DFT results

tetragonal VIr(101), 8.7 Å film / r²SCAN+D3(BJ)-ATM / workfunction: 4.52 eV
Ba6Pt2Au (P-31m), (10-10) surface, 20.5 Å film / GGA-PBEsol / workfunction: 2.36 eV
lithium calcium cobalt hydride (LiCaCoH6), (110) slab, about 9 Å thick, with Cl for the outermost H / GGA-PBEsol / workfunction: 3.77 eV
tetragonal RuRh2Pt intermetallic (#119), (100) slab, 9.5 Å film / r²SCAN / workfunction: 5.20 eV
palladium tin telluride (Pd5SnTe2), neutral vacancy on the Pd sublattice (V_{Pd}) (10-fold site) in a sheet, 32-atom cell / SOGGA (remark: doubtful) / workfunction: 4.46 eV
tetragonal Fe4Pt3Ni intermetallic (#123), (110) slab, 5.6 Å film / HSE / workfunction: 4.75 eV
tetragonal plutonium iridium silicide (PuIr2Si2) (#129), (100) slab, 4.1 Å film / optB86b-vdW+SOC (remark: not the ground state) / workfunction: 4.44 eV
tetragonal Zn2InAl2 intermetallic (#139), (100) slab, 7.9 Å film / HSE / workfunction: 4.41 eV
SrAg2GaS4 (I-42m), (100) surface, 10.1 Å film / HISS / workfunction: 6.73 eV
orthorhombic Sr2Ni3 intermetallic (#64), (110) slab, 6.7 Å film / HSE12 / workfunction: 2.65 eV
tetragonal Mg2LaPd2 intermetallic (#139), (100) slab, 8.2 Å film / r²SCAN / workfunction: 3.52 eV
W2S3Te, Bi substitutional on W (Bi_{W}) (next to 5 S and 1 Te) in a sheet, 1 in 12 / GGA-PBEsol (remark: doubtful) / workfunction: 5.41 eV
trigonal magnesium lanthanum nickel silicide (MgLaNi2Si2) (#164), (11-20) slab, 8.2 Å film / r²SCAN / workfunction: 3.82 eV
orthorhombic Sc3Pt2Al intermetallic (#71), (100) slab, 3.5 Å film / HISS+SOC / workfunction: 3.02 eV
tetragonal gold tin phosphide (AuSn5P4) (#139), (100) slab, 5.9 Å film / LDA (remark: doubtful: the k-mesh, or the interpolation on it, may be too coarse) / workfunction: 4.76 eV
trigonal hafnium cobalt phosphide (HfCo2P2) (#164), (10-11) slab, 13.9 Å film / HSE / workfunction: 4.51 eV
Ta2Al3 intermetallic, (100) slab, about 9 Å thick, with Ru for the outermost Al / SOGGA / workfunction: 4.17 eV
lanthanum aluminum germanide (LaAlGe2), (001) slab, about 7 Å thick (on the ordered crystal's own axes) / GGA-PBEsol / workfunction: 3.59 eV
tetragonal Zr2NbRh intermetallic (#123), (110) slab, 9.3 Å film / r²SCAN+SOC / workfunction: 3.97 eV
GeSbTe3, As substitutional on Ge (As_{Ge}) in a sheet, 14.3% As / HLE17 (remark: doubtful: the run may have ended in a false, metastable or unconverged electronic or spin state) / workfunction: 6.17 eV
RuCo4Al5, (101) film, about 11 Å thick ({510} on the underlying cubic axes) / GGA-PBEsol / workfunction: 4.19 eV
half-Heusler ZrRuSb(110), 6.6 Å film / HSE / workfunction: 3.82 eV
HfMoGe (Pnma), (001) surface, 12.4 Å film / BEEF-vdW / workfunction: 4.48 eV
hexagonal silver telluride (Ag3Te) (#194), (0001) slab, 9.5 Å film / r²SCAN / workfunction: 4.22 eV